We ran DFT-r2SCAN on Mo₂TaCN₂ (space group P3m1) and found that its electronic density of states near the Fermi level (within about 0.2 eV) is 0.332 states/eV per atom.

When Pb₃Ru₄Mn (space group I4/mmm) (biaxial ε∥ = +1.6%, (001) plane) is calculated with DFT-HSE06, the magnetic moment is 0.00 μ_B/atom.

When PbBaBr (space group R-3m) is calculated with vdW-DF3-opt1, the elastic tensor component C44 is 20.27 GPa and the polycrystalline Poisson's ratio ν (Hill average) is 0.325.

When Ta3SiC (space group Cmcm) is calculated with DFT-PBEsol, the Debye temperature from elastic wave velocities is 426.7 K.

When Ir₂Mo (space group P6/mmm) (fixed MoNi₂ cell) is calculated with DFT (LDA), the electronic density of states near the Fermi level (within about 0.2 eV) is 0.683 states/eV per atom.

When ordered Sn₀.₅Ge₀.₅Se₀.₅Te₀.₅ (space group R3m) (+1% strain applied along the [0001] axis) is calculated with rVV10, the calculated min. direct gap is 0.493 eV.

We ran DFT-PBEsol on Ga₂TiCd (space group P4/mmm) and found that its lowest zone-center optical phonon frequency (negative if imaginary) is 116.4 cm^-1.

When CB₄Cl₆O (space group R3m) (at 0.5 GPa) is calculated with r2SCAN+D3(BJ) (remark: doubtful), the hole conductivity effective mass (directional harmonic mean) is 5.840 mₑ.

When Pb₂Ge₃C (space group P3m1) is calculated with DFT-PBEsol, the B0 is 56 GPa.

When Co₄Ir (space group C2/m) (-2.4% strain applied along the [100] axis) is calculated with DFT-PBEsol, the electronic density of states near the Fermi level (within about 0.2 eV) is 1.524 states/eV per atom, the spin polarization near the Fermi level is -15.92 %, the maximum local spin moment is 1.461 μB and the uniaxial stress σ (positive in tension) is -9.624 GPa.

When MgBeO₂ (space group I-42d) is calculated with BEEF-vdW, the calculated min. direct gap is 4.812 eV.

We ran DFT-PBEsol on Co4NiCu3 (space group R-3m) (at 2.5 GPa) and found that its calculated bandgap is 0.00 eV.